First-principles data

According to r2SCAN meta-GGA, a Ti substitutional on Hf (TiHf) (next to 2 Au, 6 Hf and 5 Zn) in Au1 Hf4 Zn3 [Pmm2] (on 1 of 16 sublattice sites) has a length of lattice vector a of 3.285 angstrom, a b-axis length of 4.144 angstrom, a unit-cell parameter c of 10.78 angstrom, a mean dopant–neighbour distance over the 13 closest atoms of 3.004 angstrom and a relative change in volume per atom of -0.775 %.